| Crystal | Symmetry | System | Functional | Result |
|---|---|---|---|---|
| Zr3Fe | P4/mmm | (110) surface, 4.5 Å film | DFT-PBEsol | mean density of states in a window of roughly ±0.2 eV centred on EF 1.383 states/eV per atom; spin polarization near the Fermi level -0.25 % |
| tetragonal In1 Ir2 Nb2 | P4/mbm | (100)-oriented surface, t_film = 3.8 Å | DFT-r2SCAN | mean density of states in a window of roughly ±0.2 eV centred on EF 0.959 states/eV per atom |
| Fe3 Ge1 Sn1 | - | (101̄1) thin film, ~8 Å thick, indexed on the ordered crystal's axes | mBEEF | mean density of states in a window of roughly ±0.2 eV centred on EF 0.620 states/eV per atom; spin polarization near the Fermi level -17.92 %; highest spin magnetic moment among all atomic sites 2.556 Bohr magnetons |
| hexagonal Ca6 Ge1 Pd2 | P6̄2m | - | BEEF-vdW | mean density of states in a window of roughly ±0.2 eV centred on EF 0.669 states/eV per atom |
| triclinic Co4 Fe1 Ni7 | P1̄ | (001)-oriented surface, t_film = 12.0 Å | r2SCAN+rVV10 | mean density of states in a window of roughly ±0.2 eV centred on EF 0.843 states/eV per atom; spin polarization near the Fermi level -66.60 %; highest spin magnetic moment among all atomic sites 3.098 Bohr magnetons |
| Ru4Ir | R-3m | - | WC | mean density of states in a window of roughly ±0.2 eV centred on EF 1.003 states/eV per atom |
| tetragonal Ge6 Ir4 Y1 | I4̄2m | (001)-oriented surface, t_film = 8.9 Å | DFT-r2SCAN | mean density of states in a window of roughly ±0.2 eV centred on EF 0.349 states/eV per atom |
| trigonal Pd1 Pt1 Sb2 | P3̄m1 | - | DFT (LDA) | mean density of states in a window of roughly ±0.2 eV centred on EF 0.508 states/eV per atom; average band velocity magnitude at EF 6.838 10⁵ m/s |
| monoclinic Al1 Cu4 Zn1 | C2/m | (010)-oriented surface, t_film = 5.2 Å | DFT-r2SCAN | mean density of states in a window of roughly ±0.2 eV centred on EF 0.301 states/eV per atom |
| La4Sn2O | I4/mmm | (100) surface, 7.2 Å film | HSE12s | mean density of states in a window of roughly ±0.2 eV centred on EF 1.060 states/eV per atom |
| tetragonal Al5 Cu1 Ir4 | P4/mmm | (110)-oriented surface, t_film = 8.4 Å | SOGGA | mean density of states in a window of roughly ±0.2 eV centred on EF 0.403 states/eV per atom |
| orthorhombic Ag1 In1 Sr1 Zn2 | Imm2 | (100)-oriented surface, t_film = 6.5 Å | optPBE-vdW | mean density of states in a window of roughly ±0.2 eV centred on EF 0.548 states/eV per atom |
| hexagonal Ca2 Pd1 | P6̄2m | (101̄0)-oriented surface, t_film = 20.5 Å | DFT-PBEsol | mean density of states in a window of roughly ±0.2 eV centred on EF 0.461 states/eV per atom |
| Ca2YGa6 | - | (10-10) film, about 13 Å thick ({11-20} on the underlying hexagonal axes), with Sc for the outermost Ca | DFT (LDA) | mean density of states in a window of roughly ±0.2 eV centred on EF 0.586 states/eV per atom |
| WRu2Al | P4/mmm | (110) surface, 6.3 Å film | DFT-r2SCAN | mean density of states in a window of roughly ±0.2 eV centred on EF 0.872 states/eV per atom |
| Cr1 W1 | - | (001) thin film, ~12 Å thick | DFT-HSE06 | mean density of states in a window of roughly ±0.2 eV centred on EF 0.665 states/eV per atom |